First-principles data

orthorhombic ZnSb (Pbca), N substitutional on Sb by r2SCAN with HSE06 band edges -> emission width at 300 K (hole capture at charge -1) 0.18 eV
geikielite (TiMgO3) (R-3), Li substitutional on Mg by r2SCAN with HSE06 band edges -> emission width at 300 K (electron capture at charge 0) 0.71 eV
PKU-5 (Al4B6O15), interstitial O by r2SCAN with HSE06 band edges -> emission width at 300 K (electron capture at charge -1) 1.02 eV
rutile TiO2, Ag substitutional on Ti by DFT-HSE06 -> emission width at 300 K (hole capture at charge -3) 0.60 eV
AlAs (aluminum arsenide), antisite Al on the As sublattice by DFT-HSE06 -> emission width at 300 K (hole capture at charge -1) 0.33 eV
Sr6SeS5 (C2/m), N on Se's site by r2SCAN+rVV10 with HSE06 band edges -> emission width at 300 K (hole capture at charge -1) 0.48 eV
Cs3AsS4 (Pnma), Cs vacancy, site 4c at 0.16 0.25 0.09 by r2SCAN+rVV10 with HSE06 band edges (remark: further charges may be stable) -> emission width at 300 K (electron capture at charge 0) 0.55 eV
ZrO2 (zirconium oxide) (Pca21), Nb substitutional on Zr by r2SCAN with HSE06 band edges -> emission width at 300 K (hole capture at charge 0) 0.64 eV